compound & symmetry & case & method & volume [Å³/atom] \\
\hline
Zr$_2$AlSi$_2$ & #71 & - & HSEsol & 16.8 \\
Cd$_2$InN & #166 & - & OFR2 & 18.5 \\
Ba$_2$ScO$_3$F & #129 & uniaxial strain ε = -2.4% along [001] & DFT-HSE06 & 16.5 \\
V$_4$Co$_4$SiGe$_3$ & #215 & at 16 GPa & DFT (LDA) & 12.2 \\